Calculated properties

1. NbPt6In [P4/mmm, No. 123], point defect C_i^×, 32-atom cell: HSE DOS near EF (about ±0.4 eV) 0.472 states/eV per atom
2. Ag2In [P-62m, No. 189]: GGA-PBEsol (remark: doubtful: the k-mesh, or the interpolation on it, may be too coarse) DOS near EF (about ±0.4 eV) 0.286 states/eV per atom
3. Co2Ga3 [P-3m1, No. 164]: WC DOS near EF (about ±0.4 eV) 0.775 states/eV per atom
4. Cu3As2O8 [P-1], Si substituting for As, 1 in 4: GGA-PBEsol (remark: not the ground state; doubtful: the moment doesn't fit the electron count, so bands are partly filled on this k-mesh) DOS near EF (about ±0.4 eV) 0.267 states/eV per atom, spin polarisation near the Fermi level 6.93 %, net spin magnetic moment per cell 0.592 μB, largest single-site spin moment (m_max) 0.528 μB
5. YZrZn2 [Fm-3m, No. 225]: HSE DOS near EF (about ±0.4 eV) 0.686 states/eV per atom
6. Pb2ZrNbO6 [R3m]: r²SCAN+SOC DOS near EF (about ±0.4 eV) 0.455 states/eV per atom
7. Ni6AuAg3In2 [P3m1, No. 156], point defect Au_i^×, 36-atom cell: r²SCAN+SOC DOS near EF (about ±0.4 eV) 0.928 states/eV per atom
8. NiB [C2/c], Cl substituting for B, 1 in 16: HSE DOS near EF (about ±0.4 eV) 0.262 states/eV per atom
9. HfTaNb2Ni4Si8 [I4mm, No. 107]: r²SCAN DOS near EF (about ±0.4 eV) 0.430 states/eV per atom, spin polarisation near the Fermi level -16.39 %, largest single-site spin moment (m_max) 0.429 μB
10. TiAl3 [I4/mmm, No. 139], point defect Sc_Al (site 2 of 5), 4.17% Sc: HSE DOS near EF (about ±0.4 eV) 0.354 states/eV per atom
11. Ca2Zn3In [Cm, No. 8], point defect Ag_In, 1 in 4: r²SCAN DOS near EF (about ±0.4 eV) 0.471 states/eV per atom
12. Mg4La3Sc [P4/mmm, No. 123]: HSE12s DOS near EF (about ±0.4 eV) 0.897 states/eV per atom
13. Pt9Pd2Au [P4/mmm, No. 123], point defect Zn_Pt (site 3 of 4), 1 in 36: HISS DOS near EF (about ±0.4 eV) 0.843 states/eV per atom
14. Hf4PtSe6Te4 [P3m1, No. 156]: r²SCAN+D3(BJ) (remark: doubtful: the average over energy may be far from the value at the Fermi level itself, and can even change the other way) DOS near EF (about ±0.4 eV) 0.152 states/eV per atom
15. Cr2Rh [Fd-3m, No. 227]: r²SCAN DOS near EF (about ±0.4 eV) 0.796 states/eV per atom
16. CoNi3Cu2Al6 [Amm2, No. 38], point defect V_Ni^× (site 1 of 3), 24-atom cell: HSE12 DOS near EF (about ±0.4 eV) 0.237 states/eV per atom
17. HfNbNiGe2 [C2/m, No. 12]: HSE12s DOS near EF (about ±0.4 eV) 0.379 states/eV per atom
18. Mg5Zn [Pmmm, No. 47], point defect Cd_Zn, 1 in 12: optB88-vdW DOS near EF (about ±0.4 eV) 0.395 states/eV per atom
19. Sr4Ni4SbAs3N2 [P1, No. 1]: GGA-PBEsol DOS near EF (about ±0.4 eV) 0.599 states/eV per atom, ΔH_mix relative to Sr2Ni2As2N (C2/m) and Sr2Ni2Sb2N (C2/m) 10.72 meV per atom
20. Sc8C3O [R-3m], W substituting for Sc (next to 3 C), 1 in 16: TM DOS near EF (about ±0.4 eV) 0.637 states/eV per atom
21. Ti3Nb2Ge3 [P63/mcm], neutral Nb-on-Ge antisite, 32-atom cell: GGA-PBEsol DOS near EF (about ±0.4 eV) 0.767 states/eV per atom
22. ZrNiGe [P4/nmm]: HISS DOS near EF (about ±0.4 eV) 0.311 states/eV per atom
23. Ba2CdReO6 [Fm-3m]: GAM DOS near EF (about ±0.4 eV) 0.393 states/eV per atom, spin polarisation near the Fermi level 75.77 %, largest single-site spin moment (m_max) 0.747 μB
24. TiTe5 [Cmcm, No. 63]: HISS (remark: doubtful) DOS near EF (about ±0.4 eV) 0.117 states/eV per atom
25. Ru2IrCo2 [R3m]: optB86b-vdW DOS near EF (about ±0.4 eV) 1.359 states/eV per atom, spin polarisation near the Fermi level -5.45 %, largest single-site spin moment (m_max) 1.072 μB
26. Pd2AuBi [Fm-3m, No. 225], point defect Pb_Bi, 1 in 8: GGA-PBEsol DOS near EF (about ±0.4 eV) 0.349 states/eV per atom
27. BaCa2Mg [C2/m, No. 12], point defect La_Ba, 1 in 8: HSE DOS near EF (about ±0.4 eV) 0.897 states/eV per atom
28. YZr3Al8 [P3m1, No. 156], point defect Ti_Zr (next to 12 Al, 3 Y and 1 Zr), 16.7% Ti: HSE DOS near EF (about ±0.4 eV) 0.324 states/eV per atom
29. V7Ni [Im-3m, No. 229], point defect Co_Ni, 1 in 4: BEEF-vdW DOS near EF (about ±0.4 eV) 1.436 states/eV per atom
30. YZr3N4 [Cmmm, No. 65], point defect V_Zr^× (site 1 of 2), 32-atom cell: HSE DOS near EF (about ±0.4 eV) 0.194 states/eV per atom
31. Pd3PtSi8 [C2/m, No. 12]: GGA-PBEsol (remark: doubtful: the k-mesh, or the interpolation on it, may be too coarse) DOS near EF (about ±0.4 eV) 0.327 states/eV per atom
32. orthorhombic RuB2, point defect Si_Ru, 25% Si: vdW-DF DOS near EF (about ±0.4 eV) 0.337 states/eV per atom